* HfNb5 (Cmmm): r2SCAN mean Bader charge (Hf) 0.72 e, mean Bader charge (Nb) -0.14 e
* AgAlSe2 (P42/m): r2SCAN+rVV10 mean Bader charge (Ag) 0.29 e, mean Bader charge (Al) 2.23 e, mean Bader charge (Se) -1.26 e